Simulation summary

Crystal, Case, Method, Remark, Result
hydroxylated α-Al2O3(0001) slab carrying 15.3 bridging OH groups per square nanometer of surface, "Ga atom (bonded to 3 F, and to O of the surface) of intact adsorbed GaF3, 0.73 nm⁻² coverage", HSE06 ΔSCF on r²SCAN+rVV10 geometries, "its lab check passed, but had no case like this; its calibration, in a metal, may not carry over", Ga 2p3/2 XPS binding energy referred to the vacuum level of the surface before adsorption and calibrated to a single measured peak 1123.25 eV
amorphous InGaZnO4 with 6.9 OH per nm², "surface Ga atom (bonded to 4 O, and to O of the adsorbate; 2.4 Å below the adsorbate-free surface's top heavy atom) beside intact adsorbed acetic acid, coverage 0.86 per nm²", PBEsol ΔSCF on r²SCAN+rVV10 geometries, "its lab check passed, but had no case like this; one small patch, and a learned potential made the glass; the surface is metastable, as it has a lower form; its calibration, in a metal, may not carry over", Ga 2p3/2 XPS binding energy referred to the vacuum level of the surface before adsorption and calibrated to a single measured peak 1122.09 eV
"GaAs(100)-(2×2), ending in As dimers with one H each", surface Ga atom (bonded to 4 As; 1.6 Å below the surface's top heavy atom; one of 8 alike), PBEsol ΔSCF on r²SCAN+rVV10 geometries, "its lab check passed, but had no case like this; its calibration, in a metal, may not carry over", "Ga 2p3/2 BE (vs. E_vac, one-point calibration to experiment) 1121.38 eV"
clean (10-10)-oriented GaN surface, "surface Ga atom (bonded to 3 N, and to O of the adsorbate; 0.1 Å below the adsorbate-free surface's top heavy atom) beside reacted MoO2Cl2 (split into ClMoO2 (on Ga and N) and Cl (on Ga)), 1.01 nm⁻² coverage", HSE06 ΔSCF on r²SCAN+rVV10 geometries, "its lab check passed, but had no case like this; its calibration, in a metal, may not carry over; other products may be lower", Ga 2p3/2 XPS binding energy referred to the vacuum level of the surface before adsorption and calibrated to a single measured peak 1121.80 eV
"Si0.5Ge0.5(100)-(2×1), with one H on each dimer atom", "Ga atom (in C2H6Ga; bonded to 2 C, and to Ge of the surface) of reacted GaMe3 (split into C2H6Ga (on Ge) and CH3 (on Si)), coverage 0.82 per nm²", PBEsol ΔSCF on r²SCAN+rVV10 geometries, "its lab check passed, but had no case like this; one random arrangement of the alloy; its calibration, in a metal, may not carry over; other products may be lower", Ga 2p3/2 XPS binding energy referred to the vacuum level of the surface before adsorption and calibrated to a single measured peak 1121.87 eV
amorphous SiO2 with 4.1 Si-CH3 per nm², "Ga atom (in C2H6Ga; bonded to 2 C, and to O of the surface) of reacted GaMe3 (split into C2H6Ga (on O) and CH3 (on Si)), coverage 0.69 per nm²", HSE06 ΔSCF on r²SCAN+rVV10 geometries, "its lab check passed, but had no case like this; one small patch, and a learned potential made the glass; its calibration, in a metal, may not carry over; other products may be lower", Ga 2p3/2 XPS binding energy referred to the vacuum level of the surface before adsorption and calibrated to a single measured peak 1123.21 eV
a-HfO2 (6.7 OH/nm²), "Ga atom (bonded to 3 C, and to O of the surface) of intact adsorbed GaMe3, 0.84 nm⁻² coverage", PBEsol ΔSCF on r²SCAN+rVV10 geometries, "its lab check passed, but had no case like this; one small patch, and a learned potential made the glass; its calibration, in a metal, may not carry over", Ga 2p3/2 XPS binding energy referred to the vacuum level of the surface before adsorption and calibrated to a single measured peak 1120.36 eV
"fluorinated β-Ga2O3(010), with 2.9 terminal F and 8.7 bridging F per nm²", surface Ga atom (bonded to 3 O and F; 3.0 Å below the surface's top heavy atom; one of 4 alike), HSE06 ΔSCF on r²SCAN+rVV10 geometries, "its lab check passed, but had no case like this; the surface is metastable, as it has a lower form; its calibration, in a metal, may not carry over", "Ga 2p3/2 BE (vs. E_vac, one-point calibration to experiment) 1125.11 eV"
uncovered (110) face of molybdenum, "Ga atom (bonded to 4 Mo of the surface) of reacted GaCl3 (split into Ga (on Mo) and 3 × Cl (on Mo)), 0.89 nm⁻² coverage", PBEsol ΔSCF on r²SCAN+rVV10 geometries, "its lab check passed, but had no case like this; its calibration, in a metal, may not carry over; other products may be lower", binding energy Eb of the gallium 2p3/2 level with respect to the Fermi energy after calibration to one experimental line 1115.67 eV
gaseous tris(diethylamido)gallium (Ga(NEt2)3), "Ga atom (bonded to 3 N), isolated gas-phase molecule", r²SCAN ΔSCF on r²SCAN+rVV10 geometries, "its lab check passed, but lacked some of these elements; its calibration, in a metal, may not carry over", "Ga 2p3/2 BE (vs. E_vac, one-point calibration to experiment) 1122.41 eV"
bare NiAl(110), "Ga atom (bonded to 3 Cl, and to Ni of the surface) of intact adsorbed GaCl3, coverage 1.08 per nm²", r²SCAN ΔSCF on r²SCAN+rVV10 geometries, "its lab check passed, but had no case like this; its calibration, in a metal, may not carry over; at best metastable, as a reacted form is lower", binding energy Eb of the gallium 2p3/2 level with respect to the Fermi energy after calibration to one experimental line 1117.15 eV
clean (100)-oriented MgO surface, "Ga atom (bonded to 3 C, and to O of the surface) of intact adsorbed GaMe3, 0.71 nm⁻² coverage", PBEsol ΔSCF on r²SCAN+rVV10 geometries, "its lab check passed, but had no case like this; its calibration, in a metal, may not carry over", Ga 2p3/2 XPS binding energy referred to the vacuum level of the surface before adsorption and calibrated to a single measured peak 1120.84 eV
"Ru(0001), with a quarter layer of O in hcp hollows (2×2)", "Ga atom (bonded to 3 C, and to O of the surface) of intact adsorbed GaEt3, coverage 0.99 per nm²", r²SCAN ΔSCF on r²SCAN+rVV10 geometries, "its lab check passed, but had no case like this; its calibration, in a metal, may not carry over; at best metastable, as a reacted form is lower", binding energy Eb of the gallium 2p3/2 level with respect to the Fermi energy after calibration to one experimental line 1115.93 eV
fluorine-passivated Si(100)-2×1 surface with a single F on every dimer atom, "Ga atom (in C2H6Ga; bonded to 2 C, and to Si of the surface) of reacted GaMe3 (split into C2H6Ga (on Si) and CH3 (on Si)), 0.85 nm⁻² coverage", r²SCAN ΔSCF on r²SCAN+rVV10 geometries, "its lab check passed, but had no case like this; its calibration, in a metal, may not carry over; other products may be lower", Ga 2p3/2 XPS binding energy referred to the vacuum level of the surface before adsorption and calibrated to a single measured peak 1122.83 eV
bare Rh(111), "Ga atom (in CH3Ga; bonded to C, and to 3 Rh of the surface) of reacted GaMe3 (split into CH3Ga (on Rh) and 2 × CH3 (on Rh)), coverage 1.01 per nm²", RPBE ΔSCF on r²SCAN+rVV10 geometries, "its lab check passed, but had no case like this; its calibration, in a metal, may not carry over; other products may be lower", binding energy Eb of the gallium 2p3/2 level with respect to the Fermi energy after calibration to one experimental line 1116.12 eV
Ir(111)-(2×2) with 0.25 ML of O in fcc sites, "Ga atom (bonded to 3 C, and to O of the surface) of intact adsorbed GaEt3, 0.98 nm⁻² coverage", RPBE ΔSCF on r²SCAN+rVV10 geometries, "its lab check passed, but had no case like this; its calibration, in a metal, may not carry over; at best metastable, as a reacted form is lower", binding energy Eb of the gallium 2p3/2 level with respect to the Fermi energy after calibration to one experimental line 1115.54 eV
(0001) face of beta-Si3N4 bearing 6.0 NH2 and 6.0 NH species per square nanometre, "Ga atom (bonded to 3 Cl, and to N of the surface) of intact adsorbed GaCl3, 0.67 nm⁻² coverage", r²SCAN ΔSCF on r²SCAN+rVV10 geometries, "its lab check passed, but had no case like this; its calibration, in a metal, may not carry over", Ga 2p3/2 XPS binding energy referred to the vacuum level of the surface before adsorption and calibrated to a single measured peak 1122.46 eV
pristine (010) facet of Pnma NiSi (smallest lattice constant b), "Ga atom (in Cl2Ga; bonded to 2 Cl, and to 2 Si of the surface) of reacted GaCl3 (split into Cl2Ga (on Ni and Si) and Cl (on Si)), 0.89 nm⁻² coverage", PBEsol ΔSCF on r²SCAN+rVV10 geometries, "its lab check passed, but had no case like this; the thin slab distorts; the surface is metastable, as it has a lower form; its calibration, in a metal, may not carry over; other products may be lower", binding energy Eb of the gallium 2p3/2 level with respect to the Fermi energy after calibration to one experimental line 1116.39 eV
gaseous methylgallium (GaMe), "Ga atom (bonded to C), isolated molecule", PBEsol ΔSCF on r²SCAN+rVV10 geometries, "its lab check passed, but lacked some of these elements; its calibration, in a metal, may not carry over", "Ga 2p3/2 BE (vs. E_vac, one-point calibration to experiment) 1124.29 eV"
uncovered (111) face of copper, "Ga atom (bonded to 3 C, and to 3 Cu of the surface) of intact adsorbed GaEt3, 1.14 nm⁻² coverage", PBEsol ΔSCF on r²SCAN+rVV10 geometries, "its lab check passed, but had no case like this; its calibration, in a metal, may not carry over", binding energy Eb of the gallium 2p3/2 level with respect to the Fermi energy after calibration to one experimental line 1115.49 eV